compound & symmetry & method & remark & E − Eβ-Sn [meV atom⁻¹] \\
\hline
Sn & Fm-3m & r2SCAN+SOC & doubtful: it includes the strain energy of another functional's geometry & 119.3 \\